Relaxed structures from a DFT study of interstitial H near the interface of orthorhombic Hf0.5Zr0.5O2(100) on amorphous SiO2

They can include metastable forms and reference structures, such as a clean host or a free molecule. Learned potentials proposed many of the starting structures, and made any amorphous part.

A periodic cell (HHf50O348Si74Zr50, charge -1), relaxed in HSE06:
523
Lattice="11.3553 11.343 0 -11.2586 11.343 0 0 0 25.8547" pbc="T T T"
O -1.608 7.977 0.026
O -1.569 19.329 0.03
O -0.094 10.243 0.061
O -0.054 21.596 0.055
O 2.895 6 0.159
O -6.347 7.64 0.247
O 4.962 7.647 0.244
O -4.506 12.398 0.157
O 6.794 12.405 0.19
O 2.934 17.34 0.176
O 0.361 6.781 0.322
O -4.034 8.841 0.258
O 7.273 8.851 0.267
O -1.939 13.212 0.262
O 9.363 13.226 0.282
O 0.393 18.125 0.333
O -8.855 10.923 0.377
O 2.462 10.922 0.393
O -6.338 15.487 0.398
O 4.951 15.475 0.412
Zr -2.186 4.122 0.962
Hf 1.107 4.975 0.971
Zr -8.846 13.172 0.968
Zr 2.462 13.176 0.966
Zr -2.145 15.462 0.95
Hf 1.142 16.314 0.962
Hf -7.745 9.301 1.078
Hf 3.565 9.295 1.081
Zr -0.009 8.585 1.219
Zr 0.035 19.938 1.216
Zr 4.651 5.837 1.312
Zr -4.469 10.689 1.282
Zr 6.836 10.689 1.303
Zr 4.701 17.177 1.314
Hf -3.077 7.392 1.409
Hf -0.797 11.94 1.441
Hf 10.509 11.946 1.447
Hf -5.34 14.123 1.353
Hf 5.961 14.124 1.375
Hf -3.031 18.741 1.416
O -2.515 10.742 1.748
O -0.391 3.707 1.848
O 8.793 10.751 1.76
O -7.013 12.964 1.786
O 4.289 12.959 1.795
O -0.352 15.048 1.84
O -4.71 6.199 1.874
O 1.864 8.457 1.895
O -4.668 17.554 1.879
O 1.907 19.804 1.893
O 2.015 3.401 2.448
O -5.985 10.09 2.407
O 5.316 10.088 2.421
O -3.575 14.671 2.421
O 7.738 14.667 2.437
O 2.061 14.751 2.439
O 0.93 1.089 2.463
O 0.978 12.434 2.465
O -2.416 5.608 2.591
O -1.403 7.928 2.571
O -2.373 16.953 2.588
O -1.353 19.274 2.574
O 3.188 5.584 2.652
O -7.156 7.92 2.669
O 4.155 7.914 2.672
O -0.281 10.231 2.697
O -4.782 12.367 2.735
O 3.253 16.929 2.665
O -0.232 21.575 2.699
O 6.519 12.366 2.759
O 0.702 6.154 2.936
O 0.753 17.49 2.936
O -3.82 8.689 2.96
O 7.486 8.701 2.964
O -8.29 10.748 3.024
O 3.014 10.744 3.041
O -5.971 15.399 2.989
O 5.342 15.394 3.002
O -1.515 1.632 3.107
O -1.471 12.973 3.097
Zr 0.254 2.848 3.627
Zr 2.421 7.329 3.63
Zr -6.66 11.856 3.62
Zr 4.638 11.852 3.631
Zr 0.3 14.193 3.621
Zr 2.468 18.669 3.626
Zr -4.245 5.116 3.661
Zr -2.042 9.694 3.734
Zr 9.267 9.696 3.741
Zr -4.203 16.463 3.657
Hf 3.428 4.08 4.021
Hf -1.001 6.301 4.028
Hf -5.655 8.591 3.969
Hf 5.65 8.595 3.98
Hf -10.047 10.88 3.99
Hf 1.253 10.884 3.995
Hf -3.311 13.157 4.021
Hf 7.998 13.155 4.034
Hf 3.476 15.423 4.025
Hf -0.955 17.642 4.024
O -0.957 4.247 4.526
O -5.469 6.537 4.471
O 5.834 6.539 4.476
O 1.255 8.799 4.506
O -3.207 11.106 4.523
O 8.11 11.107 4.54
O -7.746 13.338 4.462
O 3.561 13.338 4.471
O -0.918 15.588 4.516
O 1.311 20.142 4.508
O 0.514 1.282 5.028
O -6.24 10.345 5.025
O 5.066 10.349 5.04
O 0.557 12.631 5.033
O -3.962 14.904 5.05
O 2.757 5.819 5.119
O -1.733 8.096 5.06
O 7.351 14.904 5.06
O 2.807 17.16 5.118
O -1.686 19.438 5.062
O 1.685 3.552 5.234
O -2.828 5.824 5.223
O 1.726 14.898 5.215
O -2.784 17.169 5.221
O -7.351 8.077 5.27
O 3.952 8.085 5.271
O -0.588 10.379 5.274
O -5.068 12.639 5.328
O -0.534 21.719 5.28
O 6.25 12.636 5.351
O 0.194 6.539 5.715
O -4.335 8.826 5.663
O 6.972 8.829 5.669
O -8.822 11.095 5.709
O 2.474 11.098 5.72
O -2.087 13.372 5.743
O -6.568 15.614 5.705
O 4.739 15.608 5.709
O 0.243 17.883 5.707
O 9.231 13.374 5.753
Zr -2.199 4.083 6.307
Zr 4.568 6.352 6.29
Zr 0.078 8.639 6.281
Zr -4.457 10.892 6.288
Zr 6.851 10.89 6.308
Zr -8.954 13.143 6.289
Zr 2.352 13.154 6.292
Zr -2.157 15.427 6.303
Zr 4.623 17.687 6.29
Zr 0.128 19.971 6.282
Hf -3.188 7.43 6.596
Hf -7.662 9.676 6.62
Hf 3.645 9.691 6.628
Hf -0.897 11.98 6.621
Hf 10.412 11.975 6.621
Hf -3.134 18.773 6.601
Hf 1.361 5.141 6.665
Hf -5.41 14.225 6.66
Hf 5.901 14.221 6.674
Hf 1.414 16.48 6.653
O -4.88 6.244 7.107
O 1.923 8.568 7.13
O -4.841 17.598 7.109
O 1.968 19.915 7.141
O -0.363 3.994 7.173
O -2.633 10.837 7.165
O 8.677 10.848 7.187
O -7.131 13.099 7.186
O 4.176 13.096 7.196
O -0.32 15.344 7.156
O 0.826 1.138 7.593
O -1.414 7.965 7.639
O -5.906 10.239 7.646
O 0.871 12.494 7.604
O -1.362 19.302 7.644
O 3.141 5.673 7.692
O 5.399 10.247 7.663
O -3.647 14.79 7.709
O 7.674 14.783 7.714
O 3.19 17.014 7.678
O -2.533 5.698 7.842
O -0.267 10.233 7.831
O -2.495 17.045 7.839
O -0.226 21.565 7.835
O 1.983 3.405 7.94
O -7.041 7.983 7.872
O 4.265 7.995 7.871
O 2.041 14.745 7.895
O -4.749 12.508 7.963
O 6.557 12.515 7.992
O 0.756 6.287 8.336
O -3.789 8.576 8.315
O 7.517 8.584 8.318
O 0.806 17.615 8.331
O -1.532 1.774 8.414
O -8.242 10.835 8.363
O 3.061 10.834 8.383
O -1.505 13.105 8.391
O -6.027 15.32 8.409
O 5.291 15.314 8.414
Zr -4.368 5.224 8.915
Zr 2.495 7.454 8.887
Zr -2.08 9.744 8.877
Zr 9.225 9.732 8.893
Zr 0.226 14.235 8.936
Zr -4.335 16.584 8.909
Zr 2.554 18.755 8.896
Zr 0.178 2.886 8.953
Zr -6.52 11.99 8.959
Zr 4.768 12.012 8.993
Hf -1.096 6.431 9.185
Hf -10.083 10.813 9.159
Hf 1.222 10.861 9.191
Hf -1.037 17.747 9.195
Hf -5.604 8.703 9.287
Hf 5.694 8.726 9.293
Hf -3.335 13.283 9.335
Hf 3.42 4.059 9.356
Hf 7.979 13.272 9.353
Hf 3.463 15.369 9.354
O -5.596 6.617 9.679
O 5.688 6.629 9.684
O 1.211 8.788 9.653
O 1.272 20.104 9.661
O -0.974 4.37 9.829
O -1.005 15.692 9.794
O -3.019 11.285 9.951
O 8.32 11.287 9.97
O -7.721 13.328 9.99
O 3.548 13.327 10.012
O 0.636 1.214 10.102
O 0.642 12.59 10.125
O -1.706 8.168 10.226
O -6.15 10.469 10.232
O 2.8 17.153 10.247
O -1.651 19.487 10.231
O 2.721 5.852 10.257
O 5.162 10.488 10.253
O -2.886 5.98 10.397
O -0.608 10.384 10.352
O -3.992 15.067 10.398
O 7.369 15.058 10.398
O -2.871 17.337 10.393
O -0.534 21.702 10.371
O 3.889 8.237 10.549
O 1.579 14.909 10.511
O 1.608 3.551 10.631
O -7.416 8.195 10.55
O -5.08 12.806 10.609
O 6.249 12.806 10.624
O -4.294 8.965 10.934
O 7.03 8.978 10.925
O 0.016 6.576 11.01
O 4.72 15.647 11.046
O -6.614 15.681 11.049
O 0.072 17.848 11.023
O -2.134 2.219 11.136
O -9.008 10.867 11.109
O 2.2 10.874 11.147
O -2.131 13.565 11.086
Zr 0.136 8.691 11.449
Zr 4.498 17.736 11.449
Zr 0.176 19.966 11.447
Zr -2.259 4.286 11.492
Zr 4.438 6.454 11.457
Zr -9.08 12.9 11.51
Zr -2.254 15.649 11.466
Hf -1.314 11.757 11.638
Zr 2.137 13.02 11.603
Zr -4.587 10.977 11.663
Zr 6.738 10.978 11.684
Hf 10.04 11.752 11.659
Hf -3.071 7.572 11.826
Hf -3.033 18.925 11.836
Hf 1.222 5.277 11.853
Hf 1.274 16.494 11.94
O -4.919 6.383 12.147
Hf -5.376 14.415 12.095
Hf 5.974 14.402 12.125
O 6.369 6.425 12.153
O 1.821 8.283 12.3
Hf -7.947 9.502 12.311
Hf 3.313 9.599 12.331
O 1.857 19.632 12.309
O -0.444 3.999 12.522
O -0.468 15.336 12.531
O 0.277 1.494 12.6
O -2.88 11.098 12.571
O 8.462 11.126 12.585
O 0.243 12.828 12.605
O 2.987 5.843 12.83
O 3.027 17.241 12.818
O -1.413 8.19 12.879
O -0.369 10.341 12.928
O 3.527 12.296 12.935
O -1.371 19.542 12.888
O -0.289 21.688 12.943
O -2.514 5.827 12.979
O -7.8 12.37 12.976
O 2.173 14.682 12.982
O -2.499 17.179 12.98
O -6.146 10.423 13.074
O 5.18 10.396 13.092
O -5.186 12.639 13.12
O 6.151 12.606 13.119
O -6.674 7.762 13.174
O 4.602 7.766 13.198
O -3.856 15.208 13.214
O 7.55 15.165 13.221
O 1.884 3.294 13.288
Si 0.277 2.874 13.415
O -4.01 8.296 13.519
O 7.284 8.328 13.52
Si -0.441 14.014 13.472
Si -5.19 7.248 13.559
Si 6.097 7.285 13.569
O -6.736 14.794 13.572
O 4.701 14.777 13.61
H -1.847 13.589 13.66
O 0.788 5.873 13.772
Si -6.473 11.876 13.774
Si 4.849 11.864 13.772
O 0.835 17.196 13.804
Si -0.991 9.297 14.01
Si -0.912 20.64 14.017
Si -3.472 5.175 14.135
Si -3.464 16.539 14.135
O -8.571 9.862 14.187
O 2.69 9.895 14.212
Si 3.219 14.85 14.243
Si 2.261 6.156 14.32
Si 2.317 17.465 14.331
Si 3.16 3.541 14.386
O -4.799 6.037 14.605
O -4.771 17.418 14.619
O 0.285 8.767 14.83
O 0.365 20.088 14.821
O -0.283 2.666 14.866
O 0.217 14.12 14.914
O -2.127 9.611 15.12
O 9.221 9.607 15.138
O 2.969 16.209 15.102
O 2.886 4.922 15.17
O 2.501 7.467 15.206
Si 1.853 8.957 15.204
O 2.577 18.781 15.211
Si 1.939 20.274 15.178
O -6.495 12.028 15.401
O 4.834 12.037 15.398
O 2.94 13.704 15.374
O -2.594 5.013 15.48
O -8.372 13.738 15.5
O -2.57 16.345 15.47
O -10.906 11.641 16.001
O 0.479 11.678 16.029
Si -0.262 1.767 16.205
Si 0.005 13.205 16.215
Si 4.146 13.217 16.314
Si -7.131 13.189 16.367
O -1.787 7.377 16.465
O -1.595 13.111 16.513
O -6.14 14.476 16.549
O 5.107 14.523 16.523
O -1.721 18.694 16.452
Si -2.109 8.964 16.618
O 9.543 12.923 16.616
Si -2.016 20.284 16.627
Si -1.9 5.791 16.729
O 1.752 9.546 16.734
Si -1.835 17.107 16.713
O 1.854 20.899 16.693
O -0.444 16.343 17.039
O -0.51 5.033 17.077
Si 0.532 10.517 17.172
Si 0.619 21.832 17.153
O 0.523 2.643 17.313
O 7.533 14.432 17.336
O 7.819 9.146 17.427
O -3.537 9.153 17.417
O -0.888 9.727 17.382
O 0.724 14.018 17.41
O -3.707 14.374 17.355
O -0.779 21.016 17.4
Si 6.067 14.939 17.745
O 3.695 12.787 17.826
Si -2.436 13.526 17.822
Si -5.166 14.884 17.77
O -7.565 12.754 17.875
Si 8.73 13.523 17.871
Si -0.236 3.819 18.127
O -2.696 5.589 18.104
Si -0.119 15.187 18.142
O -2.607 16.909 18.106
O -5.127 16.46 18.166
O 6.126 16.514 18.152
O -10.405 11.311 18.512
O 0.783 11.346 18.545
O -2.944 12.213 18.599
O -1.586 3.107 18.709
O 8.109 12.302 18.711
O -1.456 14.453 18.727
Si -4.241 8.927 18.888
Si 7.108 8.912 18.89
Si -3.989 5.825 19.002
O 5.577 14.104 19.037
Si -3.897 17.143 19.009
O -5.654 14.047 19.063
O -5.852 9.06 19.196
O 5.496 9.063 19.18
O -4.001 7.396 19.298
O 7.326 7.373 19.285
Si -6.986 13.179 19.344
Si 4.256 13.215 19.303
O 0.656 4.313 19.352
O 0.729 15.75 19.359
O 1.313 6.867 19.693
O 1.364 18.29 19.73
O -3.538 9.988 19.884
O 7.828 9.95 19.9
O 0.602 9.335 20.032
Si 0.313 10.905 20.023
Si -2.77 11.4 19.977
Si 8.512 11.407 19.987
Si 0.382 22.31 19.984
O 10.089 11.279 20.062
O -6.571 11.85 20.134
O 4.686 11.891 20.103
O 0.601 20.737 20.126
O -1.236 11.138 20.286
O -3.857 5.077 20.419
Si 1.169 5.411 20.386
O 3.117 8.697 20.411
O -7.923 14.001 20.396
O 3.314 14.03 20.363
O -3.768 16.418 20.44
Si 1.242 16.826 20.404
O -8.213 8.775 20.463
Si 1.583 8.205 20.564
Si -6.604 8.806 20.631
Si 4.72 8.803 20.602
Si 1.613 19.616 20.622
O 2.629 5.064 20.942
O 2.708 16.468 20.943
O 1.078 11.723 21.164
O -10.265 11.804 21.152
O -3.319 12.306 21.175
O -6.165 15.725 21.222
O 5.135 15.66 21.247
O 8.068 12.194 21.3
Si 3.592 3.895 21.444
O -6.116 7.45 21.372
O 5.234 7.471 21.366
Si 3.609 15.241 21.432
O 0.192 5.522 21.676
O -6.204 9.945 21.716
O 5.08 9.969 21.67
Si -6.566 11.506 21.719
Si 4.727 11.532 21.684
Si -4.661 15.981 21.71
Si 6.639 15.952 21.699
O 0.257 16.901 21.689
O 1.082 7.936 22.085
O 1.133 19.314 22.142
O 7.32 14.602 22.245
O -4.033 14.622 22.288
O -7.992 11.747 22.381
O 3.329 11.774 22.399
Si -4.019 13.024 22.408
Si 7.301 13.008 22.426
O -5.511 12.42 22.528
O 5.795 12.439 22.485
Si -9.56 11.997 22.578
Si 1.754 11.967 22.592
O -4.8 5.763 22.834
Si 0.471 6.625 22.838
O -4.737 17.134 22.845
Si -5.833 7.012 22.909
Si 5.488 7.04 22.907
Si 0.516 17.99 22.864
O 3.395 3.648 23.039
O 3.379 14.99 23.021
O 1.409 2.131 23.17
O 1.422 13.439 23.176
O 4.112 6.691 23.658
O -0.883 6.771 23.7
O -10.078 10.924 23.686
O 1.257 10.889 23.702
O 4.154 18.007 23.675
O -0.847 18.127 23.708
O -5.127 8.205 23.767
O 6.184 8.237 23.767
O -3.171 12.731 23.762
O 8.11 12.739 23.803
O 1.641 6.226 23.858
O 1.677 17.568 23.884
Si 2.533 14.177 24.143
Si 2.522 2.845 24.151
Si 2.851 6.948 24.676
Si 2.897 18.284 24.69
O -7.945 13.072 24.987
O 3.346 13.078 24.982
O 2.69 8.472 25.178
O 2.739 19.812 25.18
Si -1.097 6.44 25.29
Si -5.419 8.667 25.27
Si 5.891 8.682 25.275
Si -10.165 11.095 25.275
Si 1.155 11.08 25.287
Si -3.318 13.234 25.27
Si 7.977 13.245 25.304
Si -1.062 17.79 25.295
O 1.882 3.576 25.506
O -0.609 4.799 25.548
O 1.904 14.916 25.497
O -0.574 16.146 25.539
O -6.088 10.092 25.649
O -3.8 14.735 25.636
O 5.22 10.103 25.663
O 7.495 14.746 25.662
O 0.592 1.216 25.796
O -2.648 5.892 25.833
O 0.645 12.546 25.797
O -2.61 17.242 25.837
